Crystal & Symmetry & Theory & m$_e$* [mₑ] \\
\hline
Hg2GeSe4 & Pc & r²SCAN+rVV10 & 0.11 \\